Calculated properties

compound, space group, system, theory, result
rhombohedral lanthanum aluminium oxide, R3̄c, "N_O-Mg_Al associate, charge state +2", r2SCAN, "Q_La (Bader, single atom at r = 2.6 Å from the defect centre) 2.15 e; Q_La (Bader, single atom at r = 2.7 Å from the defect centre) 2.12 e; Q_O (Bader, single atom at r = 2.8 Å from the defect centre) -1.00 e; Q_O (Bader, single atom at r = 3.1 Å from the defect centre) -1.58 e; Q_La (Bader, single atom at r = 3.1 Å from the defect centre) 2.14 e; Q_O (Bader, single atom at r = 3.2 Å from the defect centre) -1.58 e"
cobalt metal, P6₃/mmc, "brittle cleavage along a (0001) sheet of La solutes occupying Co lattice sites, La at the cleaved surface after relaxation, La areal density 4.78 nm⁻², i.e. 1 per 4 in-plane primitive cells, uncharged cell, interlayer spacing 1.98 Å at the cut", PBEsol, QTAIM atomic charge q(La) 1.06 e; minimum La-Co distance 2.778 Å; height of lanthanum relative to the outermost substrate atom 1.30 Å; magnetic moment on the La atom 0.16 Bohr magnetons